Simulation summary

PBEsol+D3 run on InCdSbSe, (11-20) thin film, around 9 Å in thickness, indices relative to the ordered structure's axes, outermost Sb exchanged for Bi finished: electron affinity χ = 3.80 eV
PBEsol run on cesium sulfide CsS3 (P-1), (010) face, film 9.1 angstroms in thickness finished: electron affinity χ = 2.75 eV
r2SCAN run on strontium lead telluride SrPb2Te3 (P-3m1), (11-20) face, film 11.5 angstroms in thickness finished: electron affinity χ = 3.38 eV
r2SCAN+D3(BJ) run on AsSeCl (C2/m), atomically thin sheet, layer count 2 finished: electron affinity χ = 4.93 eV
r2SCAN+rVV10 run on tetragonal antiperovskite Li2HOCl, atomically thin sheet, layer count 2 (remark: doubtful) finished: electron affinity χ = 8.21 eV
HLE17 run on CoCl3 (C2/m), sheet, 1 layer finished: electron affinity χ = 7.27 eV
r2SCAN+D3(BJ)-ATM run on Sn4PtS8Se2 (Cm), sheet, 2 layers (remark: doubtful: the reference from which the result counts may be unsound) finished: electron affinity χ = 4.92 eV
HISS run on ordered GaTe0.375Se0.625 (Cm), atomically thin sheet, layer count 2 (remark: doubtful) finished: electron affinity χ = 3.92 eV
PBEsol run on scandium indium sulfide ScInS3, neutral Sc vacancy defect (Vac_Sc) in a sheet, 20 atoms/cell (remark: doubtful: the cell, or its vacuum, may be too small for this result) finished: electron affinity χ = 5.84 eV
r2SCAN run on In3PAs2 (Imm2), (100) surface, 6.4 Å film finished: electron affinity χ = 4.43 eV
HSE06 run on trigonal ZrLi2F6, (10-11) face, film 12.6 angstroms in thickness finished: electron affinity χ = 2.71 eV
rVV10 run on Hf2S3Se (Pm), sheet, 4 layers finished: electron affinity χ = 5.27 eV
mBEEF run on ScAgTe2 (P-421m), (001) surface, 13.7 Å film finished: electron affinity χ = 4.29 eV
TPSS run on SnFBr (P21/m), atomically thin sheet, layer count 3 finished: electron affinity χ = 2.13 eV
LDA run on indium bismuth telluride InBiTe (Pnma), (010) face, film 6.7 angstroms in thickness finished: electron affinity χ = 4.01 eV
PBEsol run on Pt3S2Se2Te2 (Cm), (010) face, film 3.8 angstroms in thickness finished: electron affinity χ = 4.78 eV
HSE06 run on sodium cadmium indium sulfide NaCd2InS4 (I-42m), (100) face, film 15.1 angstroms in thickness finished: electron affinity χ = 4.32 eV
HSE06 run on calcium oxide CaO2 (Immm), (001) face, film 11.4 angstroms in thickness finished: electron affinity χ = 0.81 eV
r2SCAN run on MgCN2 (Pnma), (010) face, film 6.5 angstroms in thickness finished: electron affinity χ = 1.55 eV
MS-PBEl run on cadmium mercury telluride Cd2HgTe3 (Imm2), (010) face, film 13.8 angstroms in thickness finished: electron affinity χ = 4.12 eV
r2SCAN+D3(BJ) run on ordered In0.8Ga0.2As0.4Sb0.6 (I-4m2), (100) face, film 4.4 angstroms in thickness finished: electron affinity χ = 4.24 eV
PBEsol+D3(BJ) run on ordered GaSe0.5S0.5 (P-3m1), atomically thin sheet, 1 monolayer (remark: doubtful) finished: electron affinity χ = 3.55 eV
LDA run on AlBN2 (P-4m2), (100) surface, 12.6 Å film finished: electron affinity χ = 3.70 eV
PBEsol run on K4BeP2 (R-3m), (11-20) surface, 8.3 Å film finished: electron affinity χ = 2.38 eV
HSE06 run on Bi3TeSe3 (P21/m), (010) face, film 8.1 angstroms in thickness finished: electron affinity χ = 4.16 eV
HSE06+D3 run on PbZnSeTe (P3m1), sheet, 2 layers (remark: doubtful) finished: electron affinity χ = 4.60 eV
HSE03 run on CdBa2B2O6 (C2/m), (100) face, film 8.5 angstroms in thickness finished: electron affinity χ = 1.13 eV
rev-vdW-DF2 run on ordered W0.6Mo0.4S1.2Se0.8 (Cm), atomically thin sheet, 1 monolayer finished: electron affinity χ = 4.10 eV
r2SCAN run on Sr2AsI (R-3m), (11-20) face, film 13.7 angstroms in thickness finished: electron affinity χ = 2.06 eV
vdW-DF2 run on BaO (P63/mmc), (10-10) surface, 11.7 Å film finished: electron affinity χ = 2.02 eV [measured: BaO (Fm-3m): electron affinity = 1 eV]
HSE06 run on ordered Cd0.25Zn0.75S (Cm), (010) face, film 5.8 angstroms in thickness finished: electron affinity χ = 3.27 eV
TASK run on NaAgC2 (P4/mmm), (110) surface, 10.5 Å film finished: electron affinity χ = 2.62 eV